Computed values

Q: What does r²SCAN+rVV10 give for a Si atom (in Cl5Si2; bonded to 3 Cl and Si) of reacted Si2Cl6 (split into Cl5Si2 (on As) and Cl (on Ga)) on pristine In0.5Ga0.5As(110) (surface coverage 0.69 nm⁻²) (remark: the alloy is an ordered stand-in; other products may be lower)?
A: The shortest Si–Cl bond length is 2.02 angstrom, the longest Si–Cl bond length is 2.09 angstrom, the bonded Si–Si distance is 2.37 angstrom and the height above the topmost non-hydrogen atom of the adsorbate-free surface is 3.0 angstrom.

Q: What does r²SCAN+rVV10 give for a Si atom (bonded to 3 Cl and Si) of intact adsorbed Si2Cl6 on bare Al(111) (coverage 0.91 per nm²) (remark: partly dissociated, with a bond stretched by over 18%; at best metastable, as a reacted form is lower)?
A: The shortest Si–Cl bond length is 2.04 angstrom, the longest Si–Cl bond length is 2.06 angstrom, the bonded Si–Si distance is 2.39 angstrom and the height above the topmost non-hydrogen atom of the adsorbate-free surface is 4.0 angstrom.